Computed values

* BiLiO2 (No. 141): DFT (PBEsol) (remark: without LO-TO splitting) highest Γ-point phonon frequency 328 cm⁻¹
* Fe2O9Se3 (No. 176), under uniaxial strain of +1.5% in the [0001] direction: LDA+U (remark: not the ground state) net magnetic moment μ 0.7 μ_B/atom
* CuILuP (No. 156): DFT (PBEsol) electron band mass 0.44 m_e
* ordered W0.25Mo0.75S2 (No. 187), under uniaxial strain of -1.5% in the [11-20] direction: PBE+D3(BJ) (remark: doubtful) electron band mass 0.57 m_e
* Ge3Si3N8 (P-6): DFT-LDA (remark: doubtful: it includes the strain energy of another functional's geometry) ΔEf -1.0 eV per atom
* ordered In0.5Ga0.5Se (No. 160): PET-OMat-S+D3(BJ) (machine-learned potential) softest optical mode frequency at q = 0 (negative if unstable) 42.62 cm⁻¹
* CaCo2O4 (No. 62), under uniaxial strain of -0.5% in the [100] direction: r2SCAN meta-GGA elastic strain energy 0.267 meV/atom, axial stress under uniaxial loading (tensile positive) -1.553 GPa
* ordered RuGe0.5Si0.5 (No. 31): DFT (PBE) ΔEf -0.4 eV per atom